First-principles data

O-covered Rh(111) at a coverage of 1.3 O atoms/nm², starting from the clean surface, reaction 1/2 O2(g) → O(surface), 0.75 nm² slab cell by RPBE//r²SCAN+rVV10 (remark: r2SCAN+rVV10 missed its lab check; its electronic state is in doubt; r2SCAN+rVV10's magnetism here may be an artefact) -> average reaction energy from zero to this coverage -1.74 eV
hydroxylated monoclinic ZrO₂ (001) slab, 7.5 bridging OH per nm², 0.9 OH per nm² replaced by Br, reaction OH(surface) + HBr(g) → Br(surface) + H2O(g), 1.07 nm² slab cell by rev-vdW-DF2//r²SCAN+rVV10 (remark: not checked against measurements) -> average reaction energy from zero to this coverage 0.05 eV
initially bare tetragonal SrTiO3(001), TiO2-ended, after replacing 2.5 O per nm² by S, reaction O(surface) + H2S(g) → S(surface) + H2O(g), 1.21 nm² slab cell by r²SCAN+rVV10 (remark: not checked against measurements; a rebuilt layer, which a real surface needn't reach) -> average reaction energy from zero to this coverage -0.19 eV, average reaction energy from 0.8 per nm² to this coverage -0.34 eV
GaN(0001) having three Ga–NH₂ and one Ga–NH₃ per four top-layer Ga atoms, with 5.7 Ga–NH₂ per nm² then converted to Ga–Cl, reaction NH2(surface) + 1/2 Cl2(g) → Cl(surface) + 1/2 N2(g) + H2(g), 1.05 nm² slab cell by rev-vdW-DF2//r²SCAN+rVV10 (remark: not checked against measurements; the polar slab has an unscreened field) -> average reaction energy from zero to this coverage -0.97 eV
initially bare Ru(10-10), after adsorbing 8.7 S per nm², reaction H2S(g) → S(surface) + H2(g), 0.92 nm² cell by r²SCAN+rVV10 (remark: this method missed its lab check; r2SCAN+rVV10's magnetism here may be an artefact) -> average reaction energy from zero to this coverage -2.63 eV
initially unpassivated cubic TaN(100) with hydrogen adsorbed to an areal density of 20.8 atoms/nm², reaction 1/2 H2(g) → H(surface), 0.77 nm² slab cell by r²SCAN+rVV10 (remark: not checked against measurements; a rebuilt layer, which a real surface needn't reach; r2SCAN+rVV10's magnetism here may be an artefact; the slab may be too thin; the starting surface has a lower form) -> average reaction energy from zero to this coverage -0.48 eV, average reaction energy from 15.6 per nm² to this coverage -0.57 eV
Br-covered Al(100) at a coverage of 6.3 Br atoms/nm², starting from the clean surface, reaction 1/2 Br2(g) → Br(surface), 1.27 nm² slab cell by rev-vdW-DF2//r²SCAN+rVV10 (remark: r2SCAN+rVV10 missed its lab check; a rebuilt layer, which a real surface needn't reach) -> average reaction energy from zero to this coverage -1.90 eV, average reaction energy from 3.1 per nm² to this coverage -1.95 eV
pristine p(2×2)-reconstructed Si₀.₅Ge₀.₅(100) slab with tilted dimers after O adsorption at 19.6 per nm², reaction 1/2 O2(g) → O(surface), 1.23 nm² slab cell by HSE06//r²SCAN+rVV10 (remark: r2SCAN+rVV10 missed its lab check on metals; a rebuilt layer, which a real surface needn't reach; one random arrangement of the alloy) -> average reaction energy from zero to this coverage -3.90 eV, average reaction energy from 13.1 per nm² to this coverage -3.67 eV
S-covered Cu(100) at a coverage of 15.8 S atoms/nm², starting from the clean surface, reaction S(g) → S(surface), 1.01 nm² slab cell by rev-vdW-DF2//r²SCAN+rVV10 (remark: r2SCAN+rVV10 missed its lab check; a rebuilt layer, which a real surface needn't reach) -> average reaction energy from zero to this coverage -3.99 eV
F-covered Ag(111) at a coverage of 3.5 F atoms/nm², starting from the clean surface, reaction 1/2 F2(g) → F(surface), 0.86 nm² slab cell by r²SCAN+rVV10 (remark: this method missed its lab check) -> average reaction energy from zero to this coverage -2.90 eV, average reaction energy from 1.2 per nm² to this coverage -2.88 eV
N-covered Nb(110) at a coverage of 9.8 N atoms/nm², starting from the clean surface, reaction 1/2 N2(g) → N(surface), 0.92 nm² slab cell by RPBE//r²SCAN+rVV10 (remark: r2SCAN+rVV10 missed its lab check; a rebuilt layer, which a real surface needn't reach) -> average reaction energy from zero to this coverage -2.11 eV, average reaction energy from 6.5 per nm² to this coverage -2.03 eV
F-covered W(100) at a coverage of 15.0 F atoms/nm², starting from the clean surface, reaction F(g) → F(surface), 0.80 nm² slab cell by rev-vdW-DF2//r²SCAN+rVV10 (remark: r2SCAN+rVV10 missed its lab check; r2SCAN+rVV10's magnetism here may be an artefact) -> average reaction energy from zero to this coverage -5.36 eV
silicon (111) surface, initially bare with a (2×2) adatom and rest-atom structure, with 2.6 × 10¹⁴ I atoms/cm² adsorbed, reaction 1/2 I2(g) → I(surface), 1.53 nm² slab cell by rev-vdW-DF2//r²SCAN+rVV10 (remark: r2SCAN+rVV10 missed its lab check on metals; a rebuilt layer, which a real surface needn't reach) -> average reaction energy from zero to this coverage -1.89 eV, average reaction energy from 1.3 per nm² to this coverage -1.85 eV
ZrN (100) surface, bare before adsorption, with 9.5 × 10¹⁴ O atoms/cm² adsorbed, reaction 1/2 O2(g) → O(surface), 0.84 nm² slab cell by rev-vdW-DF2//r²SCAN+rVV10 (remark: not checked against measurements; a rebuilt layer, which a real surface needn't reach; the slab may be too thin) -> average reaction energy from zero to this coverage -3.85 eV, average reaction energy from 7.2 per nm² to this coverage -3.45 eV
O-covered Ir(100) at a coverage of 20.4 O atoms/nm², starting from the clean surface, reaction O(g) → O(surface), 1.18 nm² slab cell by r²SCAN+rVV10 (remark: this method missed its lab check; a rebuilt layer, which a real surface needn't reach; r2SCAN+rVV10's magnetism here may be an artefact; this coverage is unstable against its neighbours, or a lower structure was missed) -> average reaction energy from zero to this coverage -4.25 eV
Br-covered (11.5 per nm²) rearranged C54-TiSi₂(001), starting from the bare surface, reaction 1/2 Br2(g) → Br(surface), 1.57 nm² slab cell by rev-vdW-DF2//r²SCAN+rVV10 (remark: not checked against measurements; a rebuilt layer, which a real surface needn't reach) -> average reaction energy from zero to this coverage -1.69 eV, average reaction energy from 7.7 per nm² to this coverage -1.08 eV
InP (110) surface, bare before adsorption, with 16.3 × 10¹⁴ Br atoms/cm² adsorbed, reaction 1/2 Br2(g) → Br(surface), 1.47 nm² slab cell by (RPA+rSE)@PBEsol//r²SCAN+rVV10 (remark: r2SCAN+rVV10 missed its lab check on metals; a lower structure may exist; a rebuilt layer, which a real surface needn't reach) -> average reaction energy from zero to this coverage -1.27 eV
4H-SiC(0001̄) with one H on each top C atom, after adsorbing 6.1 H per nm², reaction 1/2 H2(g) → H(surface), 0.98 nm² slab cell by rev-vdW-DF2//r²SCAN+rVV10 (remark: r2SCAN+rVV10 missed its lab check on metals; a rebuilt layer, which a real surface needn't reach; on the hexagonally stacked one of this polytype's two terraces) -> average reaction energy from zero to this coverage 0.11 eV, average reaction energy from 4.1 per nm² to this coverage -0.39 eV
initially bare α-Al2O3(0001), after replacing 5.1 O per nm² by S, reaction O(surface) + H2S(g) → S(surface) + H2O(g), 1.37 nm² slab cell by HSE06//r²SCAN+rVV10 (remark: not checked against measurements; a rebuilt layer, which a real surface needn't reach) -> average reaction energy from zero to this coverage 0.54 eV, average reaction energy from 2.9 per nm² to this coverage 0.57 eV
initially bare NbN(100), after adsorbing 1.3 H per nm², reaction 1/2 H2(g) → H(surface), 0.78 nm² cell by rev-vdW-DF2//r²SCAN+rVV10 (remark: not checked against measurements) -> average reaction energy from zero to this coverage 0.05 eV
Ge(110), with one H on each top Ge atom, after adsorbing 2.9 HCl per nm², reaction HCl(g) → HCl(surface, split or whole), 1.36 nm² cell by RPBE//r²SCAN+rVV10 (remark: r2SCAN+rVV10 missed its lab check on metals; a rebuilt layer, which a real surface needn't reach) -> average reaction energy from zero to this coverage 0.11 eV, average reaction energy from 2.2 per nm² to this coverage 0.53 eV
initially bare β-Si3N4(10-10), after replacing 2.3 N per nm² by 3 Br each, reaction N(surface) + 3/2 Br2(g) → 3 Br(surface) + 1/2 N2(g), 1.32 nm² cell by r²SCAN+rVV10 (remark: not checked against measurements; a rebuilt layer, which a real surface needn't reach) -> average reaction energy from zero to this coverage -5.44 eV
reconstructed clean β-Ga₂O₃(010) surface after replacement of 7.3 O atoms per nm² with 2 F each, reaction O(surface) + 2 HF(g) → 2 F(surface) + H2O(g), 1.37 nm² slab cell by r²SCAN+rVV10 (remark: not checked against measurements; a rebuilt layer, which a real surface needn't reach) -> average reaction energy from 5.1 per nm² to this coverage -1.53 eV
F-covered Pd(111) at a coverage of 1.3 F atoms/nm², starting from the clean surface, reaction HF(g) → F(surface) + 1/2 H2(g), 0.79 nm² slab cell by r²SCAN+rVV10 (remark: this method missed its lab check; its electronic state is in doubt; r2SCAN+rVV10's magnetism here may be an artefact) -> average reaction energy from zero to this coverage 0.30 eV